Simulation summary

## TaMo3Se7Te (P3m1), neutral Mo vacancy (site 3 of 3), 36-atom cell
DFT (r2SCAN) results
mean density of states in a window of roughly ±0.4 eV centred on EF: 0.446 states/eV per atom

## MnZnGa2 (P4/mmm), Al_Zn, 1 of 8 replaced
r²SCAN+rVV10 results
mean density of states in a window of roughly ±0.4 eV centred on EF: 0.241 states/eV per atom
net spin magnetisation per cell: 0.001 Bohr magnetons
highest spin moment of any atom: 3.655 Bohr magnetons

## β-Mn-type Mo3Al2C
OFR2 results
mean density of states in a window of roughly ±0.4 eV centred on EF: 0.667 states/eV per atom

## L12 UPb3, V_U⁰, 32-atom simulation cell
PBEsol+SOC results
remark: not the ground state; doubtful
mean density of states in a window of roughly ±0.4 eV centred on EF: 1.483 states/eV per atom
net spin magnetisation per cell: 13.24 Bohr magnetons
highest spin moment of any atom: 1.887 Bohr magnetons
largest orbital moment magnitude on any atom: 3.301 Bohr magnetons

## PtNi3Si2 (P4mm), Al_Si (next to 5 Ni and 4 Pt), 1 of 8 replaced
hybrid DFT (HSE06) results
mean density of states in a window of roughly ±0.4 eV centred on EF: 0.106 states/eV per atom

## A15 Mo3Ge (Pm-3n), Ga_Mo, 1 of 24 replaced
GAM results
mean density of states in a window of roughly ±0.4 eV centred on EF: 0.534 states/eV per atom

## Nb3Au2 (I4/mmm), Ir_Au, 10% Ir-doped
DFT (PBEsol) results
mean density of states in a window of roughly ±0.4 eV centred on EF: 0.691 states/eV per atom

## PtAu2Cu4 (I4/mmm), Ag_Pt, 1 of 4 replaced
hybrid DFT (HSE06) results
mean density of states in a window of roughly ±0.4 eV centred on EF: 0.231 states/eV per atom

## BaMg4In8 (C2/m), In_Mg⁰ (site 1 of 2), 26-atom simulation cell
hybrid DFT (HSE06) results
mean density of states in a window of roughly ±0.4 eV centred on EF: 0.340 states/eV per atom

## Ti2Al3 (Fmmm)
AM05 results
mean density of states in a window of roughly ±0.4 eV centred on EF: 0.737 states/eV per atom

## Ba2GaSn6 (Fm-3m), Ge_Ga, 1 of 4 replaced
optB88-vdW results
mean density of states in a window of roughly ±0.4 eV centred on EF: 0.503 states/eV per atom

## HfZrPd4In2 (P-6m2), neutral Zr interstitial, 32-atom cell
HISS results
mean density of states in a window of roughly ±0.4 eV centred on EF: 0.384 states/eV per atom

## FeGeOS (P212121)
DFT (r2SCAN) results
mean density of states in a window of roughly ±0.4 eV centred on EF: 0.381 states/eV per atom
spin polarisation in the vicinity of the Fermi level: -5.23 %
highest spin moment of any atom: 1.671 Bohr magnetons

## Cr3N (P312), He_i⁰, 24-atom simulation cell
r²SCAN+rVV10 results
mean density of states in a window of roughly ±0.4 eV centred on EF: 0.790 states/eV per atom

## VCu5Al2 (Pmmm), Al_Cu⁰ (next to 4 Al, 2 Cu and 2 V), 32-atom simulation cell
DFT (r2SCAN) results
mean density of states in a window of roughly ±0.4 eV centred on EF: 0.315 states/eV per atom
net spin magnetisation per cell: 0.000 Bohr magnetons
highest spin moment of any atom: 1.968 Bohr magnetons

## TaMoCN (P3m1)
MS2 results
mean density of states in a window of roughly ±0.4 eV centred on EF: 0.311 states/eV per atom